HSE06 run on rhombohedral Pb2ZrTiO6 (PZT 50/50) in No. 160, interstitial arsenic atom (As_i), with the pure elements as reservoirs (remark: a lower state may be missing; not checked against measurements) finished: defect formation energy ΔHD,q (q = +2, EF = EV) = -0.27 eV
r2SCAN with HSE06 band edges + a polaron self-interaction correction run on cubic ordered Mg0.25Zn0.75Se in No. 215, rhenium dopant on a zinc site (Re_Zn), an ordered alloy, with chemical potentials relative to the elements of 0 eV for Re and 0 eV for Zn (remark: not checked against measurements) finished: defect formation energy ΔHD,q (q = 0, EF = EV) = 5.04 eV
r2SCAN with HSE06 band edges + a polaron self-interaction correction run on orthorhombic Si2CN4 (silicon carbodiimide nitride) in No. 41, tin dopant on a carbon site (Sn_C), with chemical potentials relative to the elements of 0 eV for Sn and 0 eV for C (remark: the host itself is unstable; the chemical potentials are unsure; not converged with the cell's size; not checked against measurements) finished: defect formation energy ΔHD,q (q = +1, EF = EV) = 3.40 eV
r2SCAN with HSE06 band edges run on cubic ordered In0.25Al0.75As in No. 215, iridium dopant on an aluminum site (Ir_Al), an ordered alloy, in the growth that favours it most, with chemical potentials relative to the elements of -1.11 eV for Ir and -0.96 eV for Al (remark: not checked against measurements) finished: defect formation energy ΔHD,q (q = +2, EF = EV) = 2.04 eV, defect formation energy ΔHD,q (q = +1, EF = EV) = 2.29 eV, defect formation energy ΔHD,q (q = 0, EF = EV) = 3.06 eV, defect formation energy ΔHD,q (q = -1, EF = EV) = 4.54 eV, defect formation energy ΔHD,q (q = -2, EF = EV) = 6.36 eV, defect formation energy ΔHD,q (q = -3, EF = EV) = 9.01 eV